a-SiO$_2$ slab with a surface OH concentration of 4.1 per nm², reaction (O)2Al(OiPr)* + H2O → (O)2Al(OH)* + iPrOH (co-reactant's ligand exchange; following O-H* + AlMe2(OiPr) → O-AlMe(OiPr)* + CH4 and then O-H* + O-AlMe(OiPr)* → (O)2Al(OiPr)* + CH4; the grafted Al is bonded to two O, one OH and one Si of the surface), 1.45 nm² cell by rev-vdW-DF2//r2SCAN+rVV10 (remark: r2SCAN+rVV10 missed its lab check on barriers; one patch of a glass that a learned potential made) → transition-state energy above the adsorbed reactants 0.34 eV, relative energy of the TS (separated reactants = 0) -0.85 eV, E(TS) − E(adsorbed products) 0.60 eV, overall activation energy (maximum energy increase from any state to any later state, including desorption) 1.71 eV